## α-cristobalite SiO2(101) with 4.9 single silanols per nm², C atom (bonded to 2 N and C; one of 2 alike) of intact adsorbed bis(N,N'-diisopropylacetamidinato)magnesium, coverage 0.61 per nm²
r²SCAN ΔSCF on r²SCAN+rVV10 geometries results
remark: not checked against measurements; at best metastable, as a reacted form is lower
core-level C 1s binding-energy shift (relative to C bonded to 2 N and C in gaseous Mg(iPr-amd)2): 0.18 eV
initial-state part of the C 1s shift (relative to C bonded to 2 N and C in gaseous Mg(iPr-amd)2): 0.76 eV
final-state (screening) part of the C 1s shift (relative to C bonded to 2 N and C in gaseous Mg(iPr-amd)2): -0.58 eV

## OH⁻-induced splitting of Al(OH)₂(H₂O)-PH₂ (AlP model cluster) at its Al–P bond under aqueous conditions, explicit solvation by 3 extra waters, 1 molar etchant, hydrolytic mechanism
DLPNO-CCSD(T)/CBS//B3LYP-D4 plus ωB97M-V/SMD solvation results
remark: this method missed its lab check; the metal has fewer neighbors than in many solids, so may react far more easily than its film; the metal may hold too few waters; ωB97M-V's barriers on metals are below measured ones
Gibbs free energy barrier at 25 °C (largest rise from the reactants or any preceding minimum): 35.7 kJ/mol
log10 of the reaction rate per bond in 1/s from the Eyring equation at 25 °C with 1 M etchant: 6.5

## C diffusion along the coincidence interface of Cu(111) with Ti(0001), matched at 4:3 surface cells, rotated by 30°, Ti strained by -0.6% and -0.6%
r2SCAN meta-GGA results
remark: this method missed its lab check; an idealized interface
relative stability of substitutional C (energy above the lowest-energy C state there): 0.72 eV

## gas-phase dissociation BMe2(tBu)⁺ → BMe2 + tBu⁺
ωB97M-V//ωB97X-D3(BJ) results
remark: not checked against measurements
fragmentation energy at 0 K: 1.94 eV

## diffusion of the Mo self-interstitial along the coincidence interface of tetragonal MoSi2(110) with Ta-terminated WC-type TaN(0001), periodic interface cell with 4:9 surface cells, 0.1° between the lattices, TaN strain 2.8% × 2.5%
RPBE results
remark: the same calculation in r2SCAN missed its lab check; an idealized interface; may depend on the cell's width; the defect's lowest form includes an antisite, and might come apart
defect segregation energy with respect to bulk MoSi₂ (negative = bound): -3.33 eV

## Al7BN8 in Cm, Ta on Al's site, an ordered alloy, on the 4b site with 4 N neighbours at a mean 1.90 Å
HSE06 hybrid DFT results
nearest-neighbour Ta–N distance, charge state -2: 2.02 Å
Ta displacement from the ideal lattice site, charge state -2: 0.20 Å

## AlN(10-10), with one NH2 on each top Al and one H on each top N, Cl atom (bonded to Zr; one of 4 alike) of intact adsorbed ZrCl4, coverage 1.08 per nm²
r²SCAN ΔSCF on r²SCAN+rVV10 geometries results
remark: its lab check passed, but had no case like this
Cl 2p3/2 binding energy (referenced to the vacuum level of the adsorbate-free surface, calibrated to one measured line): 202.49 eV

## SiH2Cl2 adsorbed on Si-terminated Mo3Si(110) precovered with 3.7 PF3 per nm², 1.35 nm² cell
rev-vdW-DF2 results
remark: the layer rearranges into a higher form than its reference, and a lower one may exist; an adsorbed state may be short-lived
shortest interfacial Si–Mo bond, adsorbate Si to surface Mo: 2.60 Å
shortest bond from adsorbate Si to surface Si: 2.72 Å
shortest interfacial H–Mo bond, adsorbate H to surface Mo: 1.80 Å
longest chlorine-silicon bond length in the adsorbate: 2.11 Å
longest silicon-hydrogen bond length in the adsorbate: 1.71 Å

## sinoite (Si₂N₂O), substitutional nickel on the silicon site (Ni_Si), overall spin moment 3 μB when the defect charge is -1, 2 μB when it is -2
r2SCAN meta-GGA results
remark: such values missed their lab check
relaxation energy in charge state -1, from the equilibrium geometry of charge state -2: 0.80 eV
HR factor, q = -1, starting at the q = -2 geometry: 16
effective mode energy in charge state -1, one-dimensional -1/-2 configuration coordinate: 39 meV
relaxation energy in charge state -2, from the equilibrium geometry of charge state -1: 0.79 eV
HR factor, q = -2, starting at the q = -1 geometry: 16
effective mode energy in charge state -2, one-dimensional -1/-2 configuration coordinate: 40 meV

## atomic H adsorbed on Ru(0001) precovered with 3.1 Me-amd per nm², 1.59 nm² cell, Me-amd: N,N'-dimethylacetamidinate
r²SCAN+rVV10//rev-vdW-DF2 results
remark: the same calculation in rev-vdW-DF2 missed its lab check on clean surfaces; the clean surface's cell may differ in width
ΔE_ads relative to the clean surface (positive = weaker adsorption): 0.03 eV

## α-Ga2O3 in R-3c, Cl on O's site, charge +1
HSE06 hybrid DFT results
smallest eigenvalue of the on-site force-constant matrix of Cl: 7.3 eV/Å²
on-site force constant of Cl along the intermediate principal axis: 15.5 eV/Å²
on-site force constant of Cl along the stiffest direction: 21.6 eV/Å²

## gas-phase dissociative ionization e⁻ + Zr(NMe2)(OH) → Zr(OH) + NMe2⁺ (rearranged) + 2 e⁻
ωB97M-V//ωB97X-D3(BJ) results
remark: not checked against measurements; a ground state's spin is unsure; spin-contaminated
thermodynamic threshold (T = 0 K): 9.43 eV

## zinc-blende CdTe in F-43m, interstitial H, charge +1, atom: Cd with 3 Te at 2.77 Å, 2.4 Å from the defect
PBEsol ΔSCF on r²SCAN geometries results
remark: such values missed their lab check, which had only other elements
Cd 3d core-level binding energy shift from the defect-free crystal: 0.67 eV

## In-doped wurtzite GaN with In on 8.33% of cation sites, (0001) thin film, -1% epitaxial strain, one Ga₄₄In₄N₄₈ SQS supercell, lowest unconstrained path found for ferroelectric switching of 48 f.u.
r²SCAN+rVV10 results
saddle-point volume per cation site: 23.39 Å3
c/a (TS): 1.688
theoretical bandgap energy (at the transition state): 2.03 eV

## the gas-phase protolysis SiCl3I + HI → SiCl2I2 + HCl
CCSD(T)//ωB97X-D3(BJ) results
remark: the same calculation in ωB97M-V missed its lab check on activation energies; its basis overbinds saddles with such heavy atoms, so the barrier is probably too low
enthalpic barrier at 298 K from infinitely separated reactants along the singlet reaction path: 179.9 kJ/mol

## HfZrO₄ in Pc, yttrium-vacancy pair (Y_Zr–V_O), polar orthorhombic phase, Hf and Zr in alternate (001) planes, charge 0, spin 1/2, on the O site with 1 Hf and 2 Zr at a mean 2.11 Å, about C1 symmetry, nucleus: O with 2 Zr at 2.06 to 2.28 Å and 2 Hf at 2.13 to 2.25 Å, 5.48 Å from the atom with the most spin
DD-PBE0 on HSE06 geometries results
isotropic hyperfine parameter a for ¹⁷O: -9.73 MHz
anisotropic ¹⁷O hyperfine coupling constant b (A∥ = a + 2b): -1.67 MHz
oxygen-17 quadrupole coupling constant (QCC): -1.11 MHz
Voronoi spin population of the atom: 0.010 electrons